Computed values

An F atom (in ClF; bonded to Cl) of reacted ClF3 (split into ClFO (with O from the slab, with no bond to the surface) and 2 × F (on Si)) on dehydrated amorphous SiO2 with strained, exposed Si sites and 1.4 free OH/nm² (surface coverage 0.69 nm⁻²) was studied in PBEsol ΔSCF on r2SCAN+rVV10 geometries (remark: not checked against measurements; one small patch, and a learned potential made the glass; the surface is metastable, as it has a lower form; other products may be lower; less sure, as electrons probably drifted into a level that the hole pulls down), where its EB(F 1s) minus mean EB of the 3 F bonded to Cl in gaseous ClF3 equals -0.59 eV.

Within r2SCAN meta-GGA, Ta-site Ge (GeTa) in Ta4N3 (I4/mmm) (vacancy-ordered rock-salt structure, lowest-energy inequivalent site) is found to have a Ge Bader charge of -0.68 e, an atomic magnetic moment of germanium of 0 μ_B, a relaxation volume of 6.2 Å3, a minimum Ge-Ta distance of 2.44 Å and a minimum Ge-N distance of 2.77 Å.